[SOGGA] Sn2F3Br [Cmcm, No. 63]: electron band mass = 0.49 m₀
[DFT-r2SCAN] K2ThGeSeS3 [Pm, No. 6]: electron band mass = 0.86 m₀
[rVV10] LuScCF2 [C2/m, No. 12] (remark: doubtful): electron band mass = 0.63 m₀
[MS2] PbZn2SeTe2 [Cm]: electron band mass = 0.52 m₀
[DFT-PBEsol] Na8SeO3 [Pm-3m, No. 221]: electron band mass = 0.28 m₀
[DFT-PBEsol] cesium niobate [P4mm, No. 99] (remark: doubtful): electron band mass = 0.48 m₀
[AM05] Sn2AlTaO6 [R-3]: electron band mass = 0.54 m₀
[WC] HgAl4Sb4S [R3m, No. 160]: electron band mass = 0.09 m₀
[DFT-PBEsol] Na2B2ZrO6 [R-3m, No. 166]: electron band mass = 0.73 m₀
[DFT-PBEsol] CsLuS2O8 [P-3m1, No. 164]: electron band mass = 0.74 m₀
[DFT (LDA)] CdSiF6 [Fm-3m, No. 225]: electron band mass = 0.53 m₀
[DFT-HSE06] KAgF2 [P63/mmc, No. 194]: electron band mass = 0.59 m₀
[optPBE-vdW] Mg3HgO4 [Imm2]: electron band mass = 0.25 m₀
[DFT-PBEsol] Cs2RbAuC4N4 [Cc, No. 9]: electron band mass = 2.42 m₀
[DFT-PBEsol] Ca2CdO3 [Immm, No. 71]: electron band mass = 0.34 m₀
[PBEsol+D3(BJ)] SrCaMgTe3 [C2/c, No. 15]: electron band mass = 0.31 m₀